Simulation summary

Calculations on Pb substituting for Mn in MnCo2Sn [Fm-3m] (1 in 8) with AM05 yield a density of states within about 0.4 eV of the Fermi energy of 0.493 states/eV per atom, a spin polarization around the Fermi energy of 25.56 %, a total spin magnetic moment of the cell of 37.17 Bohr magnetons and a highest spin magnetic moment among all atomic sites of 3.199 Bohr magnetons. With r²SCAN, we obtain for silver-site silicon in Ti2Ag [No. 139] (substituted fraction x = 1/9) a density of states within about 0.4 eV of the Fermi energy of 0.812 states/eV per atom. Calculations on a neutral scandium vacancy (next to 3 In, 10 Sc and 2 Te) in Sc10In3Te3 [No. 189] (periodic cell with 32 atoms) with HSE yield a density of states within about 0.4 eV of the Fermi energy of 0.604 states/eV per atom. Calculations on a neutral calcium-on-palladium antisite defect in CaPd4Au8 [No. 12] (periodic cell with 26 atoms) with GGA-PBEsol yield a density of states within about 0.4 eV of the Fermi energy of 0.388 states/eV per atom. Calculations on chlorine-site bromine (site 4 of 4) in W2NCl8 [No. 2] (substituted fraction x = 1/24) with r²SCAN yield a density of states within about 0.4 eV of the Fermi energy of 0.506 states/eV per atom. Calculations on In4Cu4BiSb3 [No. 215] with BEEF-vdW (remark: doubtful) yield a density of states within about 0.4 eV of the Fermi energy of 0.491 states/eV per atom. With HSE06+D3(BJ), we obtain for tin-site aluminum in TaSn2S4Se2 [No. 164] (substituted fraction x = 1/8) a density of states within about 0.4 eV of the Fermi energy of 0.254 states/eV per atom. Calculations on Zr3Ni4Ge2Si2 [No. 71] with GGA-PBEsol yield a density of states within about 0.4 eV of the Fermi energy of 0.408 states/eV per atom, a shear modulus (VRH average) of 109.6 GPa, an E_VRH of 272.5 GPa, a ν_H of 0.243, an aggregate compressional wave velocity V_P of 6.562 km s⁻¹ and an isotropic aggregate V_S of 3.822 km s⁻¹.